Calculated properties

r2SCAN gives a neutral Al vacancy (6-fold site) in Pt2Al3 (P-3m1) (30-atom cell) (remark: doubtful) an electronic DOS in a window of about ±0.4 eV centered on the Fermi energy of 0.212 states/eV per atom.
PET-OMAD-S (machine-learned potential) gives Al₈P₆SbAs (R3m) a bulk modulus B0 of 76 GPa.